Calculated properties

Crystal; Symmetry; System; Theory; Result
NdCsTe₂(10-11) surface; R-3m; -; r2SCAN meta-GGA; surface energy 0.35 J/m²
Ca3Hf5Zr2N10; C2/m; -; r2SCAN meta-GGA; net magnetic moment μ 0.00 μB/atom
ordered Mg₀.₆Cd₀.₄BeTe₂; P1; -; r2SCAN+rVV10; atomic volume 27.6 Å³ per atom
RhZnSb; F-43m; (110) surface; r2SCAN+rVV10; work function 4.66 eV